Calculated properties

Ta2TiMo9 [Immm]; PET-OMat-S (machine-learned potential); ΔH$_f$: -0.1 eV per atom